DFT results

Crystal & Symmetry & Case & Method & Remark & Result \\
\hline
amorphous In-Ga-Zn oxide (In:Ga:Zn = 3:2:1) & - & Zn atom (bonded to 4 O and 1 H; to 4 O without the defect; 1.77 Å from the defect) at an O vacancy holding one H (charge -1; as H on metal; the missing O was bonded to 1 In, 1 Ga and 2 Zn; nearest metals Ga at 1.8 Å, Zn at 2.1 Å, In at 2.4 Å, Zn at 2.7 Å and Ga at 3.2 Å) & DFT-r2SCAN & not checked against measurements; a learned potential made the glass; it may ionize in a larger cell; metals trap two of the electrons, and in HSE06 such forms are almost never as stable as charge +1; without the cell's charged background, about 0.2 eV higher per unit of positive charge; with the core hole its sign may differ & initial-state contribution to the Zn 1s binding energy shift from the average over Zn atoms in the defect-free film 0.43 eV; change in the atom's initial-state Zn 1s binding energy on introducing the defect 0.06 eV \\
monoclinic HfO$_{2}$ & - & Mg$_{Hf}$-Sc$_{Hf}$ pair, charge 0, spin 1/2, about C1 symmetry, nucleus: O with 1 O at 1.33 Å, 1 Mg at 2.28 Å and 1 Hf at 2.31 Å, 1.33 Å from the atom with the most spin & r²SCAN on HSE06 geometries & - & net unpaired spin inside the atomic Voronoi polyhedron 0.393 electrons \\
hexagonal Ti$_{2}$AlN & No. 194 & Sc$_{Ti}$ & PBEsol on r²SCAN geometries & not checked against measurements & dissolution energy of Sc with elemental bulk Sc and Ti as reference states 0.32 eV \\
elementary step MoBr$_{3}$* → MoBr$_{2}$* + Br* on the Si-terminated (110) surface of Mo$_{3}$Si at a preadsorbed Si coverage of 17.7 nm⁻² & - & 1.35 nm² cell & harmonic transition-state theory on rev-vdW-DF2 & this method missed its lab check on clean surfaces' barriers; the surface itself rearranges; the search may have missed a lower arrangement of the layer & base-10 logarithm of the per-site reverse rate constant in s⁻¹ at 300 °C and unit coverages 8.2 \\
bare Al(111) & - & ordered monolayer of the amine C18H39N (R-NH2 → RNH2*, R = octadecyl), 4.15 molecules per nm², 2 per cell & r²SCAN+rVV10 on rev-vdW-DF2 geometries & not checked against measurements; a thicker slab binds a little more weakly & monolayer formation energy per molecule from the uncoated substrate and the vapor (negative values favorable) -2.12 eV \\
interstitial O near the interface of amorphous SiO$_{2}$ on amorphous InGaZnO$_{4}$ (model 2) & - & 6.3 Å into the amorphous InGaZnO4 from interface 2, bonded to 1 Ga + 1 In + 1 Zn at charge +2, bonded to 1 Ga + 1 In + 1 Zn at charge -2 & HISS & one site in one model; the defect moves or rebonds away from this site; its depth differs with its charge; the same calculation in HSE06 missed its lab check & U_eff = E(q+1) + E(q−1) − 2E(q) at q = 0 1.19 eV \\
amorphous ternary oxide containing indium and gallium in a mole ratio of 1 to 1 & - & Ga atom (bonded to 4 O at 1.82 to 1.94 Å), defect-free, quenched sample 8 & LAK on r²SCAN geometries & such values missed their lab check; a learned potential made the glass & nuclear quadrupole coupling constant C_Q of ⁷¹Ga -15.3 MHz \\
p(2×2) asymmetric-dimer phase of clean Si$_{0.5}$Ge$_{0.5}$(100) & - & surface Ge atom (bonded to 2 Si and Ge, and to Si of the adsorbate; 0.4 Å below the adsorbate-free surface's top heavy atom) beside reacted trisilylamine (split into SiH3 (on Ge) and H6NSi2 (on Si)), coverage 0.82 per nm² & PBEsol ΔSCF on r²SCAN+rVV10 geometries & its lab check passed, but had no case like this; one random arrangement of the alloy; a 3p hole stands in for the 3d one; other products may be lower & binding energy E$_{b}$ of the germanium 3d5/2 level with respect to the vacuum level of the surface without adsorbates (calibrated to one measured line) 34.00 eV; Ge 3d5/2 core-level shift with respect to the substrate line 0.08 eV \\
magnesium impurity at the (11$\bar{2}$4)[1$\bar{1}$00] symmetric tilt boundary in hexagonal close-packed ruthenium & - & one solute atom per 0.65 nm² & DFT-r2SCAN & not checked against measurements; the host has moments that may be an artifact & segregation energy to the free surface, referenced to a substitutional solute in bulk Ru, most favourable site on either fracture surface (negative favours segregation) -2.50 eV \\
H-passivated Si(100)-2×1 surface made up of H–Si–Si–H dimers & - & band of the antisymmetric deformation of CH3 bonded to C (2 modes per cell) at the reacting site after the step Si-H* + Si(nPr)(OMe)3 → Si-Si(nPr)(OMe)2* + MeOH, 1.2 nm² cell & DFT-PBEsol & not checked against measurements; the product may have lower forms & infrared intensity per cell for polarization perpendicular to the surface 3.3 km/mol \\
amorphous InGaZnO4 with 6.9 OH per nm² & - & surface O atom (bonded to Zn and Ga, and to Si of the adsorbate; 0.5 Å below the adsorbate-free surface's top heavy atom) beside intact adsorbed SiH2(NEt2)2, coverage 0.43 per nm² & PBEsol ΔSCF on r²SCAN+rVV10 geometries & its lab check passed, but had no case like this; one small patch, and a learned potential made the glass; the surface is metastable, as it has a lower form; at best metastable, as a reacted form is lower; a bond of the surface opens & binding energy E$_{b}$ of the oxygen 1s level with respect to the vacuum level of the surface without adsorbates (calibrated to one measured line) 535.53 eV; O 1s core-level shift with respect to the substrate line 0.89 eV \\
F$_{2}$/monolayer WS$_{2}$, freestanding & - & coverage 0.72 per nm², reacted: split into 2 × F (on S), 1 F-F bond opened & RPBE-D3//r²SCAN+rVV10 & not checked against measurements; other products may be lower & reactive chemisorption energy, gas-phase reference (negative = exothermic) -1.33 eV \\